| crystal | space group | method | remark | result |
|---|---|---|---|---|
| CrPd5Te | P4/mmm | DFT-r2SCAN | not the ground state | lattice parameter a 3.974 angstrom; unit cell dimension c 7.461 angstrom |
| Ti4W | P21/m | DFT-HSE06 | doubtful: it includes the strain energy of another functional's geometry | ΔH_f 0.08 eV atom⁻¹ |